## Zr2Mo3Al [P63/mmc]
r2SCAN with the coupling to phonons results
electronic heat capacity coefficient γ_el (r2SCAN functional): 17.87 mJ/(mol K²)

## Li3Pd2 [R-3m]
r2SCAN with the coupling to phonons results
electronic heat capacity coefficient γ_el (r2SCAN functional): 3.48 mJ/(mol K²)

## RbNb4O5F [P4/mmm]
r2SCAN with the coupling to phonons results
electronic heat capacity coefficient γ_el (r2SCAN functional): 5.65 mJ/(mol K²)

## SrGeH [Cmcm]
r2SCAN with the coupling to phonons results
electronic heat capacity coefficient γ_el (r2SCAN functional): 2.63 mJ/(mol K²)

## TiTcSb [I4/mmm]
r2SCAN with the coupling to phonons results
electronic heat capacity coefficient γ_el (r2SCAN functional): 5.88 mJ/(mol K²)

## Hf3Ge2 [P4/mbm]
r2SCAN with the coupling to phonons results
electronic heat capacity coefficient γ_el (r2SCAN functional): 11.17 mJ/(mol K²)

## ScMgPd [P-62m]
r2SCAN with the coupling to phonons results
electronic heat capacity coefficient γ_el (r2SCAN functional): 10.47 mJ/(mol K²)

## CaYHg2 [Fm-3m]
r2SCAN with the coupling to phonons results
electronic heat capacity coefficient γ_el (r2SCAN functional): 7.30 mJ/(mol K²)

## Hf2Mo3Zn [R-3m]
r2SCAN with the coupling to phonons results
electronic heat capacity coefficient γ_el (r2SCAN functional): 29.78 mJ/(mol K²)

## Y2AlSi3 [P6/mmm]
r2SCAN with the coupling to phonons results
electronic heat capacity coefficient γ_el (r2SCAN functional): 11.73 mJ/(mol K²)

## MoRh2Zn [P4/mmm]
r2SCAN with the coupling to phonons results
electronic heat capacity coefficient γ_el (r2SCAN functional): 8.11 mJ/(mol K²)

## CuTlInGa3 [P4/nmm]
r2SCAN with the coupling to phonons results
electronic heat capacity coefficient γ_el (r2SCAN functional): 9.04 mJ/(mol K²)